Computed values

tetragonal RuRh2Al3 [P4/mmm, no. 123]; DFT-HSE06; D(E) averaged from about 0.2 eV below to about 0.2 eV above EF: 0.178 states/eV per atom
hexagonal TlIrS2 [P63/mmc, no. 194]; BEEF-vdW; incompressibility: 62 GPa
orthorhombic ordered In0.25Al0.75P0.25As0.75 [Pmm2, no. 25], -2.4% uniaxial strain along [001]; GFN1-xTB (tight binding); volume per atom: 22.7 Å^3/atom
tetragonal Zn4Ga2N [I41/amd, no. 141]; DFT-r2SCAN; volume per atom: 14.6 Å^3/atom